DFT results

Task: estimate the DFT (PBEsol) result for AsGa3P2 (Imm2).
Answer: heat of formation -0.37 eV atom⁻¹

Task: estimate the DFT (LDA) result for vanadium aluminum carbide MAX phase (-3% uniaxial strain along [11-20]).
Answer: density of states within about 0.2 eV of the Fermi energy 0.532 states/eV per atom, strain energy E_s 11.61 meV atom⁻¹ and σ (uniaxial, tension positive) -10.63 GPa

Q: What does WC give for CsSbCl6 (cesium hexachloroantimonate) (R-3)?
A: The heat of formation is -1.13 eV atom⁻¹.

Task: estimate the LC-ωPBE result for Al2AsBi (I-42d).
Answer: volume per atom 25.8 Å³ per atom

Q: What does DFT (r2SCAN) give for MgHgZnSe3 (Cm) (remark: without LO-TO splitting)?
A: The maximum zone-center phonon frequency (no LO-TO splitting) is 287 cm^-1.

Q: What does DFT (r2SCAN) give for Ca6SSeTe4 (C2/m) (remark: without LO-TO splitting)?
A: The maximum zone-center phonon frequency (no LO-TO splitting) is 246 cm^-1.

Q: What does DFT (r2SCAN) give for NTi3Zn (Pm-3m)?
A: The volume per atom is 13.6 Å³ per atom.

Task: estimate the DFT (LDA) result for PtTa (Cmcm).
Answer: heat of formation -0.58 eV atom⁻¹

Q: What does LAK give for ordered Sn0.5Ge0.25Si0.25 (C2) (-1.2% uniaxial strain along [100])?
A: The calculated min. direct gap is 0.233 eV.

Q: What does optB88-vdW give for Nb7Ta2 (C2/m) (-2% biaxial strain in the (100) plane)?
A: The density of states within about 0.2 eV of the Fermi energy is 1.461 states/eV per atom.

Q: What does hybrid DFT (HSE06) give for Cu3In2 (C2/m)?
A: The calculated band gap E_g is 0.00 eV.

Q: What does DFT (r2SCAN) give for AlCTaTi (P63mc)?
A: The bulk resistivity at room temperature is 15.6 micro-ohm cm.

Task: estimate the CAM-B3LYP result for Ag2BeSe4Sn (I-4).
Answer: volume per atom 24.9 Å³ per atom

Task: estimate the PET-OMat-S (machine-learned potential) result for Zr2Ni2AlSb (I-42d).
Answer: bulk modulus 122 GPa

Q: What does PET-OMat-S (machine-learned potential) give for VPd3 (Pm-3m) (+1.5% uniaxial strain along [111]) (remark: not the ground state)?
A: The strain energy E_s is 2.770 meV atom⁻¹ and the σ (uniaxial, tension positive) is 3.940 GPa.

Task: estimate the DFT (r2SCAN) result for GaAlSb2 (Pmm2) (remark: doubtful).
Answer: electron band mass 0.15 m0

Task: estimate the DFT (LDA) result for MoNa2O2S2 (C2/c) (remark: doubtful: it includes the strain energy of another functional's geometry).
Answer: heat of formation -1.64 eV atom⁻¹

Q: What does rigid-ion Morse (force field) give for MgO3Zn2 (I-4m2)?
A: The volume per atom is 11.8 Å³ per atom.

Q: What does PET-OMat-S+D3(BJ) (machine-learned potential) give for AuGaTe2 (P1) (+1% biaxial strain in the (001) plane, other dimensions held) (remark: without LO-TO splitting)?
A: The maximum zone-center phonon frequency (no LO-TO splitting) is 233 cm^-1.

Task: estimate the rev-vdW-DF2 result for BaGe6Pt2Sr (Amm2) (-1.5% uniaxial strain along [001]).
Answer: density of states within about 0.2 eV of the Fermi energy 0.328 states/eV per atom, strain energy E_s 1.339 meV atom⁻¹ and σ (uniaxial, tension positive) -1.367 GPa

Task: estimate the r²SCAN+rVV10 result for F2RaSr (R-3m).
Answer: density of states within about 0.2 eV of the Fermi energy 0.234 states/eV per atom and mean carrier speed at the Fermi energy 2.916 10⁵ m/s

Q: What does hybrid DFT (HSE06) give for Mg2NiCu (Fm-3m)?
A: The bulk modulus is 80 GPa.

Q: What does WC give for Hf2GaAl3 (R-3m)?
A: The density of states within about 0.2 eV of the Fermi energy is 0.345 states/eV per atom.

Task: estimate the DFT (PBEsol) result for CdCsLiO2 (P3m1) (remark: without LO-TO splitting).
Answer: maximum zone-center phonon frequency (no LO-TO splitting) 488 cm^-1

Task: estimate the HSE06+D3(BJ) result for CCl2F2 (dichlorodifluoromethane) (Fdd2) (at 1.5 GPa).
Answer: minimum optical phonon frequency ω_min at the Γ point (imaginary modes negative) 27.27 cm^-1

Q: What does DFT (PBEsol) give for Co4LaPd (Cmmm)?
A: The volume per atom is 14.8 Å³ per atom.

Task: estimate the DFT (PBEsol) result for ordered Mg0.8Cd0.2O (I4/m).
Answer: Hill-averaged shear modulus G_H 98.58 GPa, polycrystalline Young's modulus (Hill) 244.1 GPa, elastic constant C11 273.8 GPa, elastic constant C12 92.06 GPa and elastic constant C13 100.8 GPa

Task: estimate the DFT (PBEsol) result for AsNiSc2 (Amm2).
Answer: density of states within about 0.2 eV of the Fermi energy 0.665 states/eV per atom and mean carrier speed at the Fermi energy 2.622 10⁵ m/s

Task: estimate the DFT (PBEsol) result for Al3Ir2RhZr3 (P-62m).
Answer: minimum optical phonon frequency ω_min at the Γ point (imaginary modes negative) 110.5 cm^-1

Q: What does hybrid DFT (HSE06) give for Cd4MgS5 (R3m)?
A: The calculated min. direct gap is 2.362 eV.

Q: What does r²SCAN+D3(BJ)-ATM give for AlIn2LaO6 (R-3) (remark: without LO-TO splitting)?
A: The maximum zone-center phonon frequency (no LO-TO splitting) is 614 cm^-1.

Q: What does SCAN+rVV10 give for InRh2Zn (P4/mmm)?
A: The calculated band gap E_g is 0.00 eV.